Mg₄TeSe₂S (P4̄m2), Tm_Mg center, 2g position, fractional coordinates 0, 0.5, 0.61, growth environment where the defect forms most readily by r2SCAN+rVV10 with HSE06 band edges (remark: further charges may be stable) -> midgap formation energy 0.47 eV
Cu2CdGeSe2S2 (Fmm2), F on S's site, in the growth that favours it most by r2SCAN with HSE06 band edges -> midgap formation energy 1.15 eV
Rb2Hg2SnTe4 (C2/m), Li on Hg's site, in the growth that favours it most by r2SCAN+rVV10 with HSE06 band edges (remark: further charges may be stable) -> midgap formation energy -0.09 eV
BaAgSeF (P4/nmm), N on Se's site, in the growth that favours it most by r2SCAN with HSE06 band edges -> midgap formation energy 4.71 eV
orthorhombic GeS, Li_Ge center, under the most favorable growth conditions for the defect by r2SCAN+rVV10 with HSE06 band edges -> midgap formation energy 0.21 eV
spinel MgSc₂Se₄, Mg_Sc center, under the most favorable growth conditions for the defect by r2SCAN with HSE06 band edges (remark: further charges may be stable) -> midgap formation energy 0.26 eV
Hf₂RhIrAs₂ (Pm), O_As center, 1a site, fractional coordinates 0.88, 0, 0.63, growth limit where the defect forms most readily by r2SCAN with HSE06 band edges (remark: further charges may be stable) -> midgap formation energy 5.34 eV
Ag₂PSe₃ (P2₁2₁2₁), Hᵢ center, under the most favorable growth conditions for the defect by r2SCAN with HSE06 band edges (remark: further charges may be stable) -> midgap formation energy 1.50 eV
ZnGa₂Se₄ (P4̄2m), Li_Zn center, under the most favorable growth conditions for the defect by r2SCAN with HSE06 band edges (remark: further charges may be stable) -> midgap formation energy 0.30 eV
CaAl2Si2-type BaCd₂As₂, V_As center, under the most favorable growth conditions for the defect by r2SCAN+rVV10 with HSE06 band edges (remark: further charges may be stable) -> midgap formation energy 1.42 eV
K4Na2Si6O15 (C2/c), interstitial H, in the growth that favours it most by r2SCAN with HSE06 band edges -> midgap formation energy 0.62 eV
MgZnO₂ (R3̄m), Li_Zn center, under the most favorable growth conditions for the defect by r2SCAN with HSE06 band edges (remark: further charges may be stable) -> midgap formation energy -0.47 eV
BiIn₂Se₄ (P4/nnc), Sb_Se center, under the most favorable growth conditions for the defect by r2SCAN+rVV10 with HSE06 band edges -> midgap formation energy 0.78 eV
La2ZnTiO6 (P21/c), Zn on Ti's site, in the growth that favours it most by r2SCAN with HSE06 band edges (remark: further charges may be stable) -> midgap formation energy -0.31 eV
SrCaTeSe (R3m), Ca_Sr center, under the most favorable growth conditions for the defect by r2SCAN+rVV10 with HSE06 band edges -> midgap formation energy -0.02 eV
4H-SiC, Cᵢ center, under the most favorable growth conditions for the defect by r2SCAN with HSE06 band edges -> midgap formation energy 6.40 eV
CsNa8B21O36 (I-4), O vacancy, site 8g at 0.1 0.79 0.96, in the growth that favours it most by r2SCAN with HSE06 band edges (remark: further charges may be stable) -> midgap formation energy 0.55 eV
ZnInGaO₄ (Cmcm), V_Zn center, under the most favorable growth conditions for the defect by r2SCAN with HSE06 band edges -> midgap formation energy 3.44 eV
Ba₄Sn₃O₁₀ (I4/mmm), Sn_Ba center, 4e site at (0, 0, 0.3), most favorable growth conditions for the defect by r2SCAN with HSE06 band edges (remark: further charges may be stable) -> midgap formation energy 0.75 eV
monoclinic Sr₂SiO₄, F_O center, 4e site at (0.29, 0.0, 0.57), most favorable growth conditions for the defect by r2SCAN with HSE06 band edges -> midgap formation energy 0.23 eV
2H-YCuO2 (P63/mmc), C on O's site, in the growth that favours it most by r2SCAN with HSE06 band edges (remark: further charges may be stable) -> midgap formation energy 8.48 eV
orthorhombic ZnGeN2 (Pna21), interstitial H, in the growth that favours it most by r2SCAN with HSE06 band edges -> midgap formation energy 1.23 eV
BaAsSe₃ (P2₁/c), N_Se center, 4e site at (0.13, 0.19, 0.95), most favorable growth conditions for the defect by r2SCAN+rVV10 with HSE06 band edges -> midgap formation energy 3.40 eV
Mg₂ZnO₃ (P3̄m1), V_O center, Wyckoff position 2d (1/3, 2/3, 0.83), most favorable growth conditions for the defect by r2SCAN with HSE06 band edges (remark: further charges may be stable) -> midgap formation energy 1.71 eV